First-principles data

AsP [P21/m]
functional: r²SCAN+D3(BJ)
density of states N(E) averaged over approximately E_F ± 0.2 eV: 0.112 states/eV per atom

(001)-oriented Rh₄Ir₅ surface [I4/mmm], 5.7 Å film
functional: OFR2
remark: doubtful
density of states N(E) averaged over approximately E_F ± 0.2 eV: 1.460 states/eV per atom

Bi₂RhY [P4/nmm]
functional: PBEsol
density of states N(E) averaged over approximately E_F ± 0.2 eV: 0.642 states/eV per atom
Hill shear modulus: 28.67 GPa
E_VRH: 76.43 GPa
c11: 116.8 GPa
c12: 59.41 GPa
c13: 53.60 GPa

CoCuSn2 [P-6m2]
functional: HSE06
density of states N(E) averaged over approximately E_F ± 0.2 eV: 0.434 states/eV per atom

Ba2SrMg [P4mm], (110) surface, 15.0 Å film
functional: r²SCAN+SOC
density of states N(E) averaged over approximately E_F ± 0.2 eV: 1.366 states/eV per atom

WAlO4 [Cmmm]
functional: r2SCAN
density of states N(E) averaged over approximately E_F ± 0.2 eV: 0.158 states/eV per atom

(110)-oriented In₃PdSc₄ surface [P4/mmm], 4.6 Å film
functional: HSE06
density of states N(E) averaged over approximately E_F ± 0.2 eV: 0.649 states/eV per atom

LaMg₃, (0001) thin film, about 8 Å thick, with Ca for the outermost La
functional: HSE06
remark: doubtful
density of states N(E) averaged over approximately E_F ± 0.2 eV: 0.651 states/eV per atom

Sr2Ru3O8 [C2/m], (110) surface, 5.4 Å film
functional: AM05
density of states N(E) averaged over approximately E_F ± 0.2 eV: 0.733 states/eV per atom
spin polarization ratio near the Fermi energy: -1.84 %
largest single-site spin moment (m_max): 0.574 μ_B

(100)-oriented Fe₂Sr₂OSe₂F₂ surface [I4/mmm], 8.0 Å film
functional: HSE06
remark: doubtful: the run may have ended in a false, metastable or unconverged electronic or spin state
density of states N(E) averaged over approximately E_F ± 0.2 eV: 0.107 states/eV per atom
spin polarization ratio near the Fermi energy: 49.13 %
largest single-site spin moment (m_max): 3.380 μ_B

(101̄0)-oriented Zn₄Au₃Rh₂ surface [P3̄m1], 11.1 Å film
functional: vdW-DF3-opt1
density of states N(E) averaged over approximately E_F ± 0.2 eV: 0.389 states/eV per atom

SnAg₆Mg₈, (101̄1) thin film, about 13 Å thick (on the ordered crystal's own axes), with Li for the outermost Ag
functional: HSE06
density of states N(E) averaged over approximately E_F ± 0.2 eV: 0.344 states/eV per atom

(112̄0)-oriented NbTa₂CN₂ surface [P3m1], 4.4 Å film
functional: PBEsol
density of states N(E) averaged over approximately E_F ± 0.2 eV: 0.884 states/eV per atom

Nb3In [P4/mmm], (110) surface, 12.0 Å film
functional: r²SCAN+SOC
density of states N(E) averaged over approximately E_F ± 0.2 eV: 0.821 states/eV per atom

Cu₃Ge (tricopper germanide) [Pm3̄m], (311) surface, 5.5 Å film
functional: PBEsol
density of states N(E) averaged over approximately E_F ± 0.2 eV: 0.337 states/eV per atom

FeCaBa₂O₆ [Fm3̄m]
functional: BEEF-vdW
density of states N(E) averaged over approximately E_F ± 0.2 eV: 0.435 states/eV per atom
spin polarization ratio near the Fermi energy: -97.98 %
largest single-site spin moment (m_max): 2.256 μ_B

SnTaS₄ [C2/m], ultrathin sheet, 2 layers
functional: rVV10
density of states N(E) averaged over approximately E_F ± 0.2 eV: 0.411 states/eV per atom

RuAgCu2, (11-20) film, about 8 Å thick, with Mg for the outermost Ag
functional: r2SCAN
density of states N(E) averaged over approximately E_F ± 0.2 eV: 0.623 states/eV per atom
spin polarization ratio near the Fermi energy: 0.33 %
largest single-site spin moment (m_max): 0.990 μ_B

CuAg [P2₁/m]
functional: PBEsol
density of states N(E) averaged over approximately E_F ± 0.2 eV: 0.275 states/eV per atom

(101̄0)-oriented W₃V₃Ge₂ surface [R32], 5.9 Å film
functional: vdW-DF3-opt2
density of states N(E) averaged over approximately E_F ± 0.2 eV: 1.066 states/eV per atom

SnPdSe₃ [P2₁/m], ultrathin sheet, 1 layer
functional: rVV10
remark: doubtful: the k-mesh, or the interpolation on it, may be too coarse
density of states N(E) averaged over approximately E_F ± 0.2 eV: 0.365 states/eV per atom

(101̄0)-oriented Ni₃Ta₂Ge surface [P6₃/mmc], 8.4 Å film
functional: HSE12
density of states N(E) averaged over approximately E_F ± 0.2 eV: 0.632 states/eV per atom

ReMo₂WSe₈ [Pm], ultrathin sheet, 1 layer
functional: r²SCAN+D3(BJ)
density of states N(E) averaged over approximately E_F ± 0.2 eV: 0.344 states/eV per atom

V2Sn [I4/mmm], (110) surface, 11.4 Å film
functional: r2SCAN
density of states N(E) averaged over approximately E_F ± 0.2 eV: 1.118 states/eV per atom

Pt₄Fe₃Ti₂ [C2/m]
functional: PBEsol
density of states N(E) averaged over approximately E_F ± 0.2 eV: 0.807 states/eV per atom
spin polarization ratio near the Fermi energy: -21.47 %
Hill shear modulus: 93.59 GPa
E_VRH: 245.6 GPa
largest single-site spin moment (m_max): 2.618 μ_B
ν (Hill average): 0.312

(110)-oriented ZnRu₂Y₃ surface [P4/mmm], 7.2 Å film
functional: HSEsol
density of states N(E) averaged over approximately E_F ± 0.2 eV: 0.702 states/eV per atom

(110)-oriented L21 GaNi₂Zr surface, 6.4 Å film
functional: LDA (VWN)
remark: doubtful
density of states N(E) averaged over approximately E_F ± 0.2 eV: 0.550 states/eV per atom

MnRuIrGe [F-43m]
functional: PBEsol
density of states N(E) averaged over approximately E_F ± 0.2 eV: 0.603 states/eV per atom
average band velocity magnitude at E_F: 2.696 10⁵ m/s
spin polarization ratio near the Fermi energy: 97.00 %
Hill shear modulus: 99.39 GPa
E_VRH: 263.9 GPa
c11: 351.8 GPa

Mo2CoNi2Si4 [P-3m1], (11-20) surface, 3.8 Å film
functional: HSEsol
density of states N(E) averaged over approximately E_F ± 0.2 eV: 0.412 states/eV per atom

(110)-oriented Au₂Pd₂V surface [I4/mmm], 7.8 Å film
functional: r2SCAN
density of states N(E) averaged over approximately E_F ± 0.2 eV: 0.658 states/eV per atom

PtRhRu₂ [P4mm]
functional: BEEF-vdW
density of states N(E) averaged over approximately E_F ± 0.2 eV: 1.192 states/eV per atom
average band velocity magnitude at E_F: 4.523 10⁵ m/s

(112̄0)-oriented AlHf₂C MAX phase surface, 8.1 Å film
functional: r2SCAN
density of states N(E) averaged over approximately E_F ± 0.2 eV: 0.633 states/eV per atom